low-density amorphous structure of InGaZnO4 at 5.24 grams per cubic centimetre, Ga atom (neighbours O at 1.83, 1.84 and 1.85 Å; H at 1.52 Å; nearest metal Ga at 2.97 Å; 1.52 Å from the defect) at an O vacancy holding one H (charge -1; as H on metal; the missing O was bonded to 1 In, 2 Ga and 1 Zn; nearest metals Zn at 1.6 Å, In at 2.0 Å, Ga at 2.3 Å, In at 3.2 Å and Ga at 3.4 Å) by LAK ΔSCF on r2SCAN geometries (remark: not checked against measurements; a learned potential made the glass; it may ionize in a larger cell; metals trap two of the electrons, and in HSE06 such forms are almost never as stable as charge +1; without the cell's charged background, about 0.2 eV higher per unit of positive charge) → core-level Ga 2p binding-energy shift (relative to its element's mean in the defect-free film) -0.51 eV